First-principles data

With DFT (PBE), we obtain for the (001) surface plane of orthorhombic CoP (film thickness 5.5 Å) a work function φ of 4.99 eV. Calculations on the neutral Au vacancy (VAu) in MnFeAuAl (F-43m) (32-atom supercell, referenced to the pure elements) with DFT (PBEsol) yield an energy of formation of 1.32 eV.